First-principles data

B3LYP-D4/C-PCM gives the fifth transition state in the aqueous cleavage of the Si-N bond of Si(NH2)2F-NH2 (a cluster model of silicon nitride) by H3PO4 (3 further explicit waters, etchant at 1 mol/L, associative path; at this point: 3 H transfers) an internuclear distance of the scissile Si–N bond to the leaving group of 1.939 Å and an imaginary frequency (absolute value) of 425 cm-1.
B3LYP-D4/C-PCM gives the second intermediate in the aqueous cleavage of the Si-N bond of Si(NH2)2(OH)-NHSiH3 (a cluster model of silicon nitride) by water (3 further explicit waters, in pure water, associative path; at this point: adduct) an internuclear distance of the scissile Si–N bond to the leaving group of 1.738 Å.
B3LYP-D4/C-PCM predicts that the third transition state in the aqueous cleavage of the Si-N bond of Si(OSiH3)2(NH2)-NHSiH3 (a cluster model of silicon oxynitride) by HF with H3O⁺ (3 further explicit waters, etchant at 1 mol/L, its parts already together, associative path; at this point: Si-O forms) has an internuclear distance of the scissile Si–N bond to the leaving group of 1.923 Å, an imaginary frequency (absolute value) of 79 cm-1, a forming Si–O bond distance of 2.844 Å and an attack angle relative to the bond to the leaving group of 93 deg.
B3LYP-D4/C-PCM gives the first intermediate in the aqueous cleavage of the Si-N bond of SiF3-N(SiH3)2 (a cluster model of silicon nitride) by OH⁻ (3 further explicit waters, etchant at 1 mol/L, associative path; at this point: adduct) an internuclear distance of the scissile Si–N bond to the leaving group of 1.752 Å, an internuclear separation R(Si–O) of the new bond of 1.671 Å and an angle of the new bond relative to the bond to the leaving group of 123 deg.
B3LYP-D4/C-PCM gives the first transition state in the aqueous cleavage of the Si-N bond of Si(OPO(OH)2)(OH)2-NHSiH3 (a cluster model of nitride in phosphoric acid) by F⁻ (3 further explicit waters, etchant at 1 mol/L, associative path; at this point: Si-F forms and H transfer) an internuclear distance of the scissile Si–N bond to the leaving group of 1.705 Å, an imaginary frequency (absolute value) of 154 cm-1, a forming Si–F bond distance of 2.219 Å and an attack angle relative to the bond to the leaving group of 80 deg.
ωB97X-D3(BJ) gives the transition state of the gas-phase ligand exchange Si(CH3)3(N(CH3)2) + Zn(C2H5)2 → Si(CH2CH3)(CH3)3 + Zn(N(CH3)2)(C2H5) (on the singlet surface) a d(Si–N) of the breaking bond of 1.99 Å, a Mayer bond order of the breaking Si–N bond of 0.60, a d(Zn–C) of the breaking bond of 2.25 Å, a Mayer bond order of the breaking Zn–C bond of 0.34, a forming Si–C bond length of 2.21 Å and a Mayer bond index for the forming Si-C bond of 0.67.
B3LYP-D4/C-PCM predicts that the first transition state in the aqueous cleavage of the Si-N bond of SiF3-N(SiH3)2 (a cluster model of silicon nitride) by HF with acetic acid (3 further explicit waters, etchant at 1 mol/L, its parts already together, associative path; at this point: Si-F forms and H transfer) has an internuclear distance of the scissile Si–N bond to the leaving group of 1.685 Å, an imaginary frequency (absolute value) of 178 cm-1, a forming Si–F bond distance of 2.416 Å and an attack angle relative to the bond to the leaving group of 82 deg.
B3LYP-D4/C-PCM gives the second intermediate in the aqueous cleavage of the Si-N bond of SiH3-NHSiH3 (a cluster model of hydrogen-rich nitride or polysilazane) by water (3 further explicit waters, in pure water, associative path; at this point: adduct) an internuclear distance of the scissile Si–N bond to the leaving group of 2.022 Å.
B3LYP-D4/C-PCM predicts that the third transition state in the aqueous cleavage of the Si-N bond of Si(NH2)2F-NHSiH3 (a cluster model of silicon nitride) by water (2 further explicit waters, in pure water, associative path; at this point: H transfer) has an internuclear distance of the scissile Si–N bond to the leaving group of 1.908 Å and an imaginary frequency (absolute value) of 708 cm-1.
B3LYP-D4/C-PCM predicts that the fifth intermediate in the aqueous cleavage of the Si-N bond of Si(NHSiH3)2F-NHSiH3 (a cluster model of silicon nitride) by water (helped by H2SO4) (3 further explicit waters, etchant at 1 mol/L, its parts already together, associative path; at this point: adduct) has an internuclear distance of the scissile Si–N bond to the leaving group of 1.776 Å.
B3LYP-D4/C-PCM gives the first intermediate (INT1) of HF-promoted hydrolytic Si–N scission in the SiN_x model cluster Si(NH<sub>2</sub>)<sub>2</sub>F-NHSiH<sub>3</sub> in water (3 further explicit waters, etchant at 1 mol/L, associative path; at this point: adduct) an internuclear distance of the scissile Si–N bond to the leaving group of 1.721 Å, an internuclear separation R(Si–O) of the new bond of 1.862 Å and an angle of the new bond relative to the bond to the leaving group of 90 deg.
B3LYP-D4/C-PCM gives aqueous Si(NH2)2F-NH2 (before any attack on the bond shown by the dash) an internuclear distance of the scissile Si–N bond to the leaving group of 1.700 Å.
B3LYP-D4/C-PCM gives the seventh transition state in the aqueous cleavage of the Si-N bond of Si(NH2)3-NHSi(CH3)3 (a cluster model of SiCN) by water (helped by H3PO4) (3 further explicit waters, etchant at 1 mol/L, associative path; at this point: Si-N breaks) an internuclear distance of the scissile Si–N bond to the leaving group of 2.666 Å and an imaginary frequency (absolute value) of 96 cm-1.
B3LYP-D4/C-PCM gives the seventh intermediate in the aqueous cleavage of the Si-N bond of SiF3-NHSiH3 (a cluster model of silicon nitride) by water (helped by H2PO4⁻) (3 further explicit waters, etchant at 1 mol/L, associative path; at this point: adduct) an internuclear distance of the scissile Si–N bond to the leaving group of 1.999 Å.
B3LYP-D4/C-PCM gives the second intermediate minimum on the reaction profile for Si–N scission by OH⁻ in the water-solvated silicon nitride model cluster Si(NH<sub>2</sub>)(OH)<sub>2</sub>-N(SiH<sub>3</sub>)<sub>2</sub> (3 further explicit waters, etchant at 1 mol/L, associative path; at this point: adduct) an internuclear distance of the scissile Si–N bond to the leaving group of 1.774 Å.
B3LYP-D4/C-PCM gives the fourth intermediate in the aqueous cleavage of the Si-N bond of Si(NH2)2F-NHSiH3 (a cluster model of silicon nitride) by H3PO4 (1 further explicit water, etchant at 1 mol/L, associative path; at this point: adduct) an internuclear distance of the scissile Si–N bond to the leaving group of 1.825 Å.